DFT (r2SCAN) predicts that MgCuZn (Imma) has a formation energy from the elements of -0.21 eV atom⁻¹. Meep, on r2SCAN gives MgCoNi (Amm2) a WGP extinction ratio at 365 nm of 22.4 dB and a TM transmittance of the wire-grid polarizer at 365 nm of 66 %.